{"compound": "non-crystalline Ga-Zn oxide of metal composition Ga:Zn = 5:1", "system": "Ga atom (bonded to 5 O; 3.92 Å from the defect) at an O vacancy holding two H (charge +2; as one H on metal and a hydroxyl; the missing O was bonded to 3 Ga; nearest metals Ga at 1.9 Å, Ga at 2.0 Å, Ga at 2.1 Å, Zn at 3.0 Å and Ga at 3.1 Å)", "method": "HSE06 on r2SCAN geometries", "remark": "such values missed their lab check; a learned potential made the glass", "gallium-71 quadrupolar coupling C_Q [MHz]": -17.7}
{"compound": "Sc solute at the fcc Cu Σ5 (001) twist boundary", "system": "substituting for Cu, 1.56 solute atoms per nm²", "method": "r2SCAN + Landauer transport", "remark": "this method missed its lab check on pure metals' clean boundaries; may not be converged", "ΔRA relative to the clean boundary [fΩ m²]": 0.154, "specific resistance [fΩ m²]": 0.312, "average electron reflection coefficient [%]": 25.7, "G/A (Landauer) [×10¹⁵ S/m²]": 0.8227}
{"compound": "calcium and hafnium co-doped AlN, hexagonal BN-like polymorph with planarity enforced, 8.33% and 8.33% of cation sites respectively", "system": "clamped to the wurtzite phase's (0001) plane at +3% biaxial strain, one quasi-random Al40Ca4Hf4N48 cell", "method": "r2SCAN+rVV10", "ECN of Al": 4.0, "average bond length of Al [Å]": 1.911, "ECN of Ca": 4.8, "average bond length of Ca [Å]": 2.200, "ECN of Hf": 4.7, "average bond length of Hf [Å]": 2.065}
{"compound": "α-Al2O3", "system": "lanthanum–lanthanum complex (La_{Al}–La_{Al}), charge +1, spin 1/2, about C1 symmetry, nucleus: Al with 6 O at 1.80 to 2.01 Å, 1.96 Å from the atom with the most spin", "method": "HSE06 hybrid DFT", "remark": "the isotropic part lacks core polarization", "smallest-magnitude principal value of the ²⁷Al hyperfine tensor [MHz]": -13.9, "aluminum-27 A-tensor principal value ranked second by magnitude [MHz]": -15.0, "largest-magnitude principal component of A(²⁷Al) [MHz]": -15.9}
{"compound": "amorphous-phase Ga2O3", "system": "O atom (bonded to 3 Ga; 3.11 Å from the defect) at interstitial H (charge +1; as a hydroxyl; nearest metals Ga at 2.3 Å, Ga at 2.3 Å, Ga at 2.5 Å, Ga at 2.5 Å and Ga at 3.1 Å)", "method": "LAK on r2SCAN geometries", "remark": "such values missed their lab check; a learned potential made the glass", "¹⁷O quadrupole coupling C_Q (eQV_zz/h) [MHz]": 6.05}
{"compound": "amorphous InGaZnO4 (cooled at 3 K/ps)", "system": "In atom (neighbours O at 2.12, 2.14, 2.15, 2.16, 2.25 and 2.29 Å; nearest metal Ga at 3.17 Å; 4.9 Å from the defect) at an O vacancy holding one H (charge 0; as H on metal; the missing O was bonded to 2 In and 1 Zn; nearest metals In at 1.9 Å, In at 2.1 Å, Zn at 2.1 Å, Ga at 3.3 Å and Zn at 3.4 Å)", "method": "LAK on r2SCAN geometries", "remark": "not checked against measurements; a learned potential made the glass; it may ionize in a larger cell; the isotropic part lacks core polarization; this form is never the stable one in HSE06", "Fermi contact term for ¹¹⁵In [MHz]": 208, "A_min(¹¹⁵In) (hyperfine principal value of smallest magnitude) [MHz]": 203, "intermediate-magnitude principal value of the ¹¹⁵In hyperfine tensor [MHz]": 204, "principal ¹¹⁵In hyperfine coupling constant of greatest magnitude [MHz]": 218}
{"compound": "α-cristobalite SiO2(101) with 4.9 single silanols per nm²", "system": "reaction O-AlEt2* + H2 → O-AlHEt* + C2H6 (co-reactant's ligand exchange; following O-H* + AlEt3 → O-AlEt2* + C2H6; the grafted Al is bonded to one O and one OH of the surface), 1.63 nm² cell", "method": "HSE06-D3(BJ)//r2SCAN+rVV10 with a ωB97M-V cluster correction", "remark": "not checked against measurements", "adsorption energy prior to reaction (negative values indicate binding) [eV]": -0.08, "final-state energy with the by-product desorbed, referenced to the isolated reactants [eV]": -0.26, "pre-desorption reaction energy E_rxn (vs. separated reactants) [eV]": 0.08}
{"compound": "vitreous In2O3", "system": "reaction In-O + H2 → In-H + H-O of one molecule with one In-O bond, at one 2.13 Å bond picked for a low transition state, with the attacked In bonded to 5 O, and the leaving O to 4 In at angles of 102°, 112° and 141° to the bond", "method": "PBE0-D3(BJ) on r2SCAN+rVV10 geometries", "remark": "not checked against measurements; a learned potential made the glass; other bonds change too; the search is unsure in glasses with a metal; includes a lasting rearrangement of the glass", "encounter complex energy relative to the infinitely separated molecule and glass [eV]": 0.59}
{"compound": "ZnTe", "system": "vacancy–phosphorus complex (Va_{Zn}–P_{Te}), in its lowest form at each charge", "method": "HSE06 hybrid DFT", "remark": "the pair may not be bound; not checked against measurements", "formation energy relative to the unstrained crystal at -1.5% hydrostatic volume strain, charge -3, Fermi energy at the valence band edge [meV]": -146, "formation energy relative to the unstrained crystal at +1.5% hydrostatic volume strain, charge -3, Fermi energy at the valence band edge [meV]": 124, "formation energy relative to the unstrained crystal at -2% biaxial strain in the (001) plane, most stable orientation, defect charge -3, Fermi energy at the valence band edge [meV]": -376, "formation energy relative to the unstrained crystal at +2% biaxial strain in the (001) plane, most stable orientation, defect charge -3, Fermi energy at the valence band edge [meV]": -158, "formation energy at -1% strain under [110] uniaxial stress relative to the unstrained crystal, charge state -3, energetically most favourable orientation, Fermi level at the valence band maximum [meV]": -192, "formation energy at +1% strain under [110] uniaxial stress relative to the unstrained crystal, charge state -3, energetically most favourable orientation, Fermi level at the valence band maximum [meV]": -41}
{"compound": "wet-etch reaction in which HF in water breaks the Si-Si bond of silicon modeled as a Si(OH)3-SiF3 cluster", "system": "3 further explicit waters, etchant at 1 mol/L, associative path", "method": "ωB97M-V/SMD//B3LYP-D4", "remark": "this method missed its lab check", "electronic energy ΔE of the product complex referenced to the free reactants [kJ mol⁻¹]": -182.2}
{"compound": "amorphous indium gallium zinc oxide with an atomic ratio of In:Ga:Zn = 1:4:1", "system": "O atom (bonded to 3 Ga; 3.32 Å from the defect) at an O vacancy holding two H (charge +2; as one H on metal and a hydroxyl; the missing O was bonded to 3 Ga and 1 Zn; nearest metals Ga at 1.8 Å, Ga at 2.0 Å, Ga at 2.4 Å, Zn at 2.7 Å and Ga at 3.5 Å)", "method": "LAK on r2SCAN geometries", "remark": "such values missed their lab check; a learned potential made the glass", "¹⁷O quadrupole coupling C_Q (eQV_zz/h) [MHz]": 5.69}
{"compound": "non-crystalline In-Ga oxide of metal composition In:Ga = 1:5", "system": "O atom (bonded to 3 Ga; 3.04 Å from the defect) at an O vacancy holding one H (charge +1; as H on metal; the missing O was bonded to 3 Ga; nearest metals Ga at 1.9 Å, Ga at 2.1 Å, Ga at 2.4 Å, Ga at 3.4 Å and Ga at 3.6 Å)", "method": "HSE06 on r2SCAN geometries", "remark": "such values missed their lab check; a learned potential made the glass; includes a lasting rearrangement of the glass", "¹⁷O quadrupole coupling C_Q (eQV_zz/h) [MHz]": 7.14}